| compound | space group | functional | crystal density [g cm⁻³] | decomposition energy (negative if stable) [meV per atom] | cohesive energy of the solid [eV atom⁻¹] |
|---|---|---|---|---|---|
| orthorhombic RbTeF<sub>5</sub> | Ima2, orthorhombic | r2SCAN | 3.76 | 7 | 3.63 |
| orthorhombic AlOF | Pmmn, orthorhombic | PBE | 2.95 | 42 | 5.75 |
| orthorhombic Mn<sub>3</sub>BiSr<sub>3</sub>N<sub>3</sub> | Fmmm, orthorhombic | r2SCAN | 5.85 | 160 | 3.84 |
| hexagonal In<sub>2</sub>ZnP<sub>2</sub> | P-6m2, hexagonal | r2SCAN+rVV10 | 4.37 | 139 | 2.96 |